Computed values

PET-OMat-S+D3(BJ) (machine-learned potential) gives ordered Hf0.75Zr0.25S2 (P2/m, No. 10) a ΔE vs. R-3m order of -0.137 meV atom⁻¹.

DFT-PBEsol gives copper indium selenide (CuInSe2) (C2/m, No. 12) (remark: doubtful) a ΔE vs. R-3m order of 8.090 meV atom⁻¹.